Calculated properties

PBEsol gives tetragonal AgTeSe2 (#139) (remark: doubtful: the cell and its end members may not have kept one structure) an energy of mixing from AgTe3 and AgSe3 in the Im-3m structure of -27.35 meV/atom.